{"compound": "Au₃Cl₆Li₂", "space_group": "C2/m", "method": "r²SCAN+D4", "remark": "doubtful: the average over energy may be far from the value at the Fermi level itself, and can even change the other way", "near-Fermi-level density of states (DOS, window half-width ≈ 0.4 eV) [states/eV per atom]": 0.350}
{"compound": "Mg₂N₂Sr", "space_group": "P3̄m1", "system": "under biaxial strain of -1.2% in the (0001) plane", "method": "GW (G0W0@PBE)", "calculated direct gap Eg,dir [eV]": 2.649}
{"compound": "monoclinic HfO₂", "space_group": "P2₁/c", "method": "RPBE", "remark": "doubtful: it includes the strain energy of another functional's geometry", "E_form [eV atom⁻¹]": -3.3, "experiment": "formation enthalpy = -1144.7 kJ/mol (monoclinic, 298 K)"}
{"compound": "LiMg", "space_group": "P4/mmm", "method": "LDA", "near-Fermi-level density of states (DOS, window half-width ≈ 0.2 eV) [states/eV per atom]": 0.403, "mean Fermi velocity ⟨vF⟩ [10⁵ m/s]": 9.094}
{"compound": "Sr4Cr6MoO16", "space_group": "C2", "method": "PBE+U", "highest spin magnetic moment among all atomic sites [μ_B]": 2.860}
{"compound": "S₂V", "space_group": "P3̄m1", "system": "under biaxial strain of +1.2% in the (0001) plane", "method": "LDA", "remark": "doubtful: it includes the strain energy of another functional's geometry", "E_strained − E_unstrained [meV per atom]": 9.081}
{"compound": "PdPt3S3Te", "space_group": "Pm", "method": "PBEsol", "remark": "without LO-TO splitting", "ω_max(Γ) [1/cm]": 419}
{"compound": "NaCl-type OSr", "method": "PBE", "G_Hill [GPa]": 63.35, "modulus of elasticity (Hill average) [GPa]": 155.1, "C11 [GPa]": 185.2, "C12 [GPa]": 48.12, "C44 [GPa]": 60.10, "experiment": "shear modulus = 59.1 GPa (rock salt, single crystal, 298 K, Hill average from single-crystal constants, ultrasonic pulse), Young's modulus = 143 GPa (cubic, polycrystal, 293 K), C11 = 175.47 GPa (rock salt, 298 K), C12 = 43.5 GPa (cubic, single crystal, 300 K), C44 = 56 GPa (NaCl type, single crystal, 298 K)"}
{"compound": "LiO₆SbZn₃", "space_group": "R3̄c", "method": "PBE", "E_form [eV atom⁻¹]": -1.3}
{"compound": "Ba₂Ni₂O₆Sr", "space_group": "I4/mmm", "method": "PBE+U", "E_form [eV atom⁻¹]": -2.1}
{"compound": "AlInO₃", "space_group": "R3c", "method": "SCAN", "electron band mass [m₀]": 0.31}
{"compound": "CuMnS2", "space_group": "R-3m", "method": "PBEsol", "magnetic moment per atom [μ_B/atom]": 0.0}
{"compound": "AsGaInN", "space_group": "P3m1", "method": "PET-MAD-S 1.6 (machine-learned potential)", "G_Hill [GPa]": 21.44, "modulus of elasticity (Hill average) [GPa]": 58.87, "C11 [GPa]": 88.42, "C12 [GPa]": 53.63, "C13 [GPa]": 73.56, "C33 [GPa]": 171.4}
{"compound": "CrHfO₄", "space_group": "P2₁/c", "method": "PBE+U", "calculated band gap on the k-point mesh, which may exceed the true gap (0 if below 0.1 eV) [eV]": 1.07}
{"compound": "CGePb₂", "space_group": "Cm", "method": "r2SCAN", "near-Fermi-level density of states (DOS, window half-width ≈ 0.2 eV) [states/eV per atom]": 0.145}
{"compound": "MgO₂Zn", "space_group": "I4̄2d", "system": "under biaxial strain of -1% in the (100) plane", "method": "PBEsol", "c-axis lattice parameter [angstrom]": 9.100, "ρ [g cm⁻³]": 4.284, "average nearest-neighbour interatomic distance [angstrom]": 1.968, "smallest first-neighbour distance of zinc [angstrom]": 1.977, "distance from Zn to its farthest first-shell neighbor [angstrom]": 1.978, "lattice strain perpendicular to the (100) planes [%]": 1.505}